Within mBEEF, Rh₃Zn (space group No. 139) is found to have a density of states within about 0.4 eV of the Fermi energy of 0.765 states/eV per atom.
Within PET-OMat-S (machine-learned potential), In substituting for Si in Si2GeSn (space group Fmm2) (1 in 16) is found to have an energy of substitution of 0.31 eV.
Within LDA, arsenopyrite-type FeAsSe(010) surface (8.7 Å thick film) is found to have a work function φ of 4.76 eV.
Ba₂SeH₂(101̄1) surface (space group No. 164) (10.4 Å thick film) was studied in HSE06, where its computed smallest direct gap equals 2.860 eV.
Sc₂NiAl₄Ge₂ (space group No. 139) was studied in r²SCAN, where its V/N equals 16.9 Å³ per atom.
Y₆GeP₂Se₃ (space group No. 2) was studied in SOGGA, where its density of states within about 0.4 eV of the Fermi energy equals 0.290 states/eV per atom.
Within r²SCAN, AgSnSb(110) surface (space group No. 216) (11.9 Å thick film) is found to have a γ_surf of 0.42 J/m^2.
Within SOGGA11, Mo substituting for Nb (next to 12 Co, 1 Nb and 3 Pt) in Nb3Co8Pt (space group P3m1) (1 in 9) (remark: not the ground state) is found to have a density of states within about 0.4 eV of the Fermi energy of 1.356 states/eV per atom, a spin polarization near the Fermi level of -3.98 %, a total spin moment ms of the cell of 3.721 Bohr magnetons and a largest atomic spin magnetic moment of 0.460 Bohr magnetons.
Within N12, Na substituting for Ca in CaAgCu4 (space group F-43m) (1 in 4) is found to have a density of states within about 0.4 eV of the Fermi energy of 0.341 states/eV per atom.
Within GGA-PBEsol, CaMg₃O₁₂ (space group No. 5) is found to have a computed band gap Eg of 2.61 eV.
CaMg₄NbO₆ (space group No. 12) was studied in optB86b-vdW (remark: doubtful: it includes the strain energy of another functional's geometry), where its energy relative to the composition-weighted average of Mg₅NbO₆ and Ca₅NbO₆ in their C2/m forms equals 8.424 meV atom⁻¹.
Within HSE06, SnGe₃ (space group No. 122) is found to have a density of states within about 0.4 eV of the Fermi energy of 0.018 states/eV per atom.